First-principles data

With transition-state theory on ωB97M-V//r²SCAN+rVV10, we obtain for TiI4 adsorbed on a full inhibitor layer of (dimethylamino)trimethylsilane (bound by SiMe3(NMe2) + H* → SiC3H9* + C2H7N; 2.8 per nm²), less one molecule per cell, on OH-terminated amorphous SiO2 (4.1 OH nm⁻²) (1.45 nm² supercell, gas pressure 10 Pa) (remark: not checked against measurements; one patch of a glass that a learned potential made; the slab has a lower form; with estimated vibrations) a log₁₀ of the equilibrium fractional surface coverage of the undissociated molecule at 400 °C, reactions excluded of -9.6. With transition-state theory on optB88-vdW//r²SCAN+rVV10, we obtain for Si3H8 adsorbed on amorphous HfO2 with 6.7 OH per nm² (1.19 nm² cell, gas at 10 Pa) (remark: not checked against measurements; one patch of a glass that a learned potential made) a log₁₀ of the equilibrium fractional surface coverage of the undissociated molecule at 250 °C, reactions excluded of -5.2. Calculations on HfCl4 adsorbed on a full inhibitor layer of butanethiol (bound by BuSH → C4H9S* + ½ H2; 6.1 per nm²), less one molecule per cell, on bare W(110) (1.48 nm² cell, gas at 10 Pa) with transition-state theory on rev-vdW-DF2//r²SCAN+rVV10 (remark: not checked against measurements; the reference layer relaxed to a lower form; with estimated vibrations) yield a log₁₀ of the equilibrium fractional surface coverage of the undissociated molecule at 250 °C, reactions excluded of -9.9. Calculations on HfCl4 adsorbed on a full inhibitor layer of phenol (bound by phenol → C6H5O* + ½ H2; 4.7 per nm²), less one molecule per cell, on bare Cu(111) (1.48 nm² cell, gas at 10 Pa) with transition-state theory on optB88-vdW//r²SCAN+rVV10 (remark: not checked against measurements; the inhibitors move aside, over an unknown barrier; with estimated vibrations) yield a log₁₀ of the equilibrium fractional surface coverage of the undissociated molecule at 250 °C, reactions excluded of -7.0.